Task: estimate the vdW-DF-cx result for a neutral Ca interstitial (Ca_i) in Sr4CaCl10 [Immm, no. 71] (pure-element reservoirs, 30-atom supercell) (remark: doubtful: it includes the strain energy of another functional's geometry).
Answer: formation energy 2.42 eV

Task: estimate the r2SCAN result for Ga3AsN2 [Cmc2_1, no. 36].
Answer: V/N 14.4 Å^3/atom

Q: What does r2SCAN give for the (10-11) surface of Sn4As3 [R-3m] (10.7 Å film)?
A: The electronic DOS in a window of about ±0.2 eV centered on the Fermi energy is 0.323 states/eV per atom.

Task: estimate the LDA result for an As-on-O substitution (AsO) (next to 2 Ga) in InGaO3 [Cm, no. 8] (1 in every 18 substituted) (remark: doubtful: it includes the strain energy of another functional's geometry).
Answer: ΔE_sub 4.97 eV

Task: estimate the PBEsol result for AlGaB2As4 [P-42m, no. 111].
Answer: bulk elastic modulus 96 GPa

Task: estimate the MACE-MPA-0 (machine-learned potential) result for the (100) surface of Ga3As2Sb [I-4m2] (8.2 Å film).
Answer: γ_surf 0.48 J m-2

Task: estimate the PBEsol result for the TiNbO4(100) surface [Cmmm, no. 65] (6.6 Å slab).
Answer: γ_surf 0.65 J m-2

Task: estimate the LDA result for Ge substituting for Al (site 7 of 8) in Al8Se5S3 [Pm] (1 in 16) (remark: doubtful: it includes the strain energy of another functional's geometry).
Answer: ΔE_sub 1.69 eV

Q: What does PBEsol give for a slab model of the (110) surface of hafnium carbide (approximately 10 Å thick, with Zr on the outermost Hf sites)?
A: The electronic DOS in a window of about ±0.2 eV centered on the Fermi energy is 0.330 states/eV per atom.

Task: estimate the LDA result for the zinc-blende SiGe(110) surface (slab thickness 6.0 Å, H-passivated).
Answer: electron affinity (EA) 2.99 eV

Task: estimate the optB86b-vdW result for an In-on-Ag substitution (InAg) in NaAg2 [P6/mmm, no. 191] (1 in every 18 substituted).
Answer: electronic DOS in a window of about ±0.4 eV centered on the Fermi energy 0.270 states/eV per atom

Task: estimate the r2SCAN result for a (001) slab of anhydrite (calcium sulfate) [Cmcm, no. 63] (14.0 Å slab).
Answer: mean NN distance 1.617 Å, height difference between the highest and lowest nuclei in the film 12.89 Å and shortest interatomic distance 1.457 Å

Task: estimate the r2SCAN result for a neutral O vacancy (site 4 of 4) in LiNiP2O7 [C2] (33-atom cell, from the pure elements).
Answer: formation energy 1.04 eV

Q: What does PBE0@PBE give for the CdHgBe2S4(11-20) surface [P3m1, no. 156] (7.5 Å slab)?
A: The calculated bandgap energy is 3.51 eV.

Task: estimate the PET-OMAD-S (machine-learned potential) result for neutral antisite As on the Sb sublattice (AsSb) (next to 4 Ga) in Ga2AlAsSb2 [Imm2, no. 44] (pure-element reservoirs, 30-atom supercell).
Answer: formation energy -0.34 eV

Task: estimate the PBEsol result for Y4Bi2NbSbO14 [C2/m, no. 12] (remark: doubtful: it includes the strain energy of another functional's geometry).
Answer: enthalpy of formation -2.64 eV atom⁻¹

Q: What does SCAN give for barium tellurite [P2_1/m, no. 11] (remark: doubtful: it includes the strain energy of another functional's geometry)?
A: The enthalpy of formation is -2.18 eV atom⁻¹.

Q: What does PBEsol give for a neutral Sn interstitial (Sn_i) in SrSnP [P4/nmm, no. 129] (pure-element reservoirs, 24-atom supercell)?
A: The formation energy is 1.54 eV.

Q: What does LDA give for VSSe [P3m1, no. 156] (remark: doubtful: it includes the strain energy of another functional's geometry)?
A: The enthalpy of formation is -0.94 eV atom⁻¹.

Task: estimate the PBE result for the PbCdSSe(11-20) surface [P3m1, no. 156] (8.1 Å slab).
Answer: ionization potential 5.38 eV

Q: What does PBEsol give for a C-on-N substitution (CN) in Cu3NF3 [Pm-3m, no. 221] (1 in every 4 substituted) (remark: doubtful: the average over energy may be far from the value at the Fermi level itself, and can even change the other way)?
A: The electronic DOS in a window of about ±0.4 eV centered on the Fermi energy is 0.564 states/eV per atom.

Q: What does r2SCAN give for P substituting for Ge (next to 3 Ge and 1 Sn) in SnGe2 [P3m1] (1 in 16)?
A: The unit-cell edge length a is 4.251 Å, the length of lattice vector c is 10.30 Å, the average of the 4 shortest interatomic distances from the doping site is 2.557 Å and the relative change in mean atomic volume is 0.056 %.

Q: What does MACE-MPA-0 (machine-learned potential) give for ZnCd3Te4 [P-43m, no. 215]?
A: The V/N is 34.9 Å^3/atom.

Q: What does PBEsol give for Na2FeCdAs2 [P-4m2, no. 115]?
A: The electronic DOS in a window of about ±0.2 eV centered on the Fermi energy is 0.744 states/eV per atom, the electron spin polarization in an energy window around EF is -66.41 % and the maximum atom-resolved spin moment is 2.939 μ_B.

Q: What does r2SCAN give for the Ru4Cu3Al3(100) surface [C2/m, no. 12] (14.5 Å slab)?
A: The electronic DOS in a window of about ±0.2 eV centered on the Fermi energy is 0.713 states/eV per atom.

Q: What does MACE-MPA-0 (machine-learned potential) give for an Al-on-Hg substitution (AlHg) (site 3 of 6) in Hg2SSe [P3m1, no. 156] (1 in every 18 substituted)?
A: The ΔE_sub is -1.77 eV.

Q: What does rigid-ion Morse (force field) give for Mg3ZnSiGeO8 [P3m1, no. 156]?
A: The polycrystalline transverse sound velocity is 2.759 km s⁻¹ and the Debye temperature (elastic) is 416.4 K.

Q: What does PBE give for V4Sn3GeH4 [P-6m2, no. 187]?
A: The enthalpy of formation is 0.00 eV atom⁻¹.

Task: estimate the PBE result for the Ga2PSb(11-20) surface [R3m, no. 160] (6.2 Å slab).
Answer: electron affinity (EA) 4.73 eV

Q: What does PBE+D4 give for the Hg2SeTe(110) surface [Pmc2_1, no. 26] (7.7 Å slab)?
A: The electron affinity (EA) is 4.39 eV.

Task: estimate the rev-vdW-DF2 result for HfTi3S8 [P-3m1, no. 164].
Answer: electronic DOS in a window of about ±0.4 eV centered on the Fermi energy 0.168 states/eV per atom and enthalpy of mixing ΔH_mix from the P-3m1 end members HfS2 and TiS2 10.42 meV per atom

Task: estimate the PBE+D3(BJ) result for Hf2TiS3Se3 [P3m1, no. 156].
Answer: elastic modulus C33 47.19 GPa, elastic modulus C44 14.71 GPa and νH 0.208